1. aqueous [SbCl(OH)3]⁻, seesaw, singlet: B3LYP-D4/C-PCM with 12 explicit outer waters mean length of the Sb–Cl bonds 3.049 angstrom, mean antimony–oxygen distance for coordinated OH⁻ 2.036 angstrom, number of solute–H···OH₂ hydrogen bonds to the outer waters 3, no. of H-bonds accepted from outer H₂O 7
2. [SbOCl2(OH)3]²⁻(aq), singlet octahedral complex: B3LYP-D4/C-PCM with 12 explicit outer waters mean length of the Sb–Cl bonds 2.538 angstrom, mean Sb=O distance 1.914 angstrom, mean antimony–oxygen distance for coordinated OH⁻ 2.021 angstrom, number of solute–H···OH₂ hydrogen bonds to the outer waters 3, no. of H-bonds accepted from outer H₂O 9